Computed values

crystal	system	theory	remark	result
vacancy-compensated Gd-doped Pca2₁ Hf0.5Zr0.5O2, Gd on 6.25% of cation sites and vacancies on 1.56% of O sites	film constrained in plane to the (111) net of the polar phase, biaxially strained by +1%, own lowest-energy orientation, alloy modeled by one Hf15Zr15Gd2O63 SQS	PBEsol	not checked against measurements	shortest axis of the pseudocubic unit cell 5.075 Å; intermediate pseudocubic lattice parameter 5.108 Å; longest pseudocubic lattice constant 5.276 Å
diamond cubic Si	interstitial H atom next to Ag on a lattice site, μ_tot(q = 0) = 2 μB, μ_tot(q = -1) = 1 μB	HISS	the spin is unsure; such values missed their lab check	vertical optical emission energy, conduction band to defect, charge 0 before capture 0.32 eV; vertical photoionization energy for electron emission from charge state -1 0.63 eV; classical (Franck-Condon) emission energy for radiative hole capture at charge -1 0.79 eV; vertical photoionization energy for hole emission from charge state 0 1.10 eV
gas-phase reaction HfCl3 → HfCl2 + Cl	-	r²SCAN-D4//PBE0-D3(BJ)	not checked against measurements	ΔHr(T = 298 K) 524.2 kJ/mol
amorphous HfO2 surface bearing 6.7 OH groups per nm²	reaction O-H* + HfCpCl3 → O-HfCl3* + CpH (HfCpCl3 = trichloro(cyclopentadienyl)hafnium) at a full inhibitor layer of bis(dimethylamino)dimethylsilane (bound by SiMe2(NMe2)2 + H* → SiC4H12N* + C2H7N; 1.7 per nm²), less one molecule per cell,, 1.19 nm² periodic slab, gas held at 10 Pa	transition-state theory on rev-vdW-DF2//r²SCAN+rVV10	not checked against measurements; a higher saddle may lie on the way; an unconfirmed saddle; includes a rearrangement of the surface; one patch of a glass that a learned potential made; other bonds change too; with estimated vibrations	log kb (base 10, backward reaction, s⁻¹) at 250 °C 4.9
one Bi atom on free-standing monolayer h-BN with a 21.8° tilt boundary of pentagons and heptagons, with B-B bonds	where it lands from above, in a periodic sheet of 96 atoms	HSE06+rVV10 on r²SCAN+rVV10 geometries	the cell has a second, opposite boundary	energy of the highest occupied state referenced to the atom-side vacuum level -5.23 eV; absolute LUMO level on the vacuum scale, atom side -3.13 eV
aqueous cleavage of the Hf-O bond of Hf(OH)3-OSi(OH)3 (a cluster model of a silicate of Hf) by acid hydrolysis with H3O⁺	explicit solvation by 3 extra waters, 1 molar etchant, hydrolytic mechanism	LC-ωPBE-D3(BJ)/SMD//B3LYP-D4	this method missed its lab check; the change with temperature is unreliable; the metal has fewer neighbors than in many solids, so may react far more easily than its film; the metal may hold too few waters; ωB97M-V's barriers on metals are below measured ones; forms with a further bridge, which can be much lower, were left out	log₁₀(k_TST/s⁻¹) per bond (80 °C, [etchant] = 1 M) 3.3; log₁₀(k_TST/s⁻¹) per bond (160 °C, [etchant] = 1 M) 4.9
gas-phase abstraction from MoO2Cl2 by SiCl3 to form MoO2Cl and SiCl4	-	PBE0-D3(BJ)//ωB97X-D3(BJ)	the same calculation in ωB97M-V missed its lab check on transition metals' reaction enthalpies	ΔHr(T = 298 K) -34.6 kJ/mol
α-cristobalite SiO2(101) slab bearing 4.9 single silanols (≡Si-OH) per square nanometer of surface	band of the O-H stretch of OH bonded to Si (2 modes per cell) at the reacting site before the step O-H* + Si(nPr)Cl3 → O-Si(nPr)Cl2* + HCl, 1.6 nm² supercell	r²SCAN+rVV10	such values missed their lab check in r2SCAN+rVV10	ω_harm (intensity-weighted mean) 3773 cm^-1; Morse estimate of the anharmonic vibrational wave number 3582 cm^-1; ν̃_harm with H replaced by ²H 2747 cm^-1
decomposition of adsorbed CuO(acac) to adsorbed Cu(acac) and an adsorbed O atom on Cu(111)	acac: acetylacetonate	harmonic transition-state theory on optB88-vdW//rev-vdW-DF2	the same calculation in rev-vdW-DF2 missed its lab check on barriers; the saddle has no imaginary mode on a rigid slab	log10 of the forward rate coefficient in s⁻¹ at 200 °C 8.5; log10 of the forward rate coefficient in s⁻¹ at 300 °C 9.3; log10 of the forward rate coefficient in s⁻¹ at 400 °C 9.9; 300 °C reverse rate constant per site at unit coverages, log10(k/s⁻¹) 10.9
low-density a-InGaZnO4 model with ρ = 5.53 g·cm⁻³	Ga atom (bonded to 4 O; to 5 O without the defect; 2.48 Å from the defect) at an O vacancy (charge 0; the missing O was bonded to 2 In and 2 Ga; nearest metals Ga at 1.7 Å, In at 1.8 Å, In at 2.4 Å, Ga at 2.5 Å and In at 3.3 Å)	LAK on r²SCAN geometries	such values missed their lab check; a learned potential made the glass	nuclear quadrupole coupling constant C_Q of ⁷¹Ga 14.0 MHz
aqueous species Ga(NH3)4(H2O)2³⁺	singlet with an octahedral ligand arrangement	B3LYP-D4/C-PCM with 12 explicit outer waters	-	Ga–NH₃ distance (mean) 2.064 Å; mean Ga–O(water) bond distance 2.083 Å; hydrogen-bond number NHB (donor: solute, acceptor: outer waters) 9; number of H-bonds accepted by the solute from the outer waters 1
reaction Ru(chd)(CO)3* → Ru(chd)(CO)2* + CO* on Ru(0001) precovered with 1.3 chd per nm²	1.59 nm² cell, chd: 1,3-cyclohexadiene	optB88-vdW//rev-vdW-DF2	the same calculation in rev-vdW-DF2 missed its lab check on clean surfaces' barriers; the search may have missed a lower arrangement of the layer	reaction barrier measured from the adsorbed reactant 0.23 eV; transition-state energy referenced to the vapor-phase reactant -3.22 eV; ETS(covered) − ETS(clean), both relative to the gas phase 0.12 eV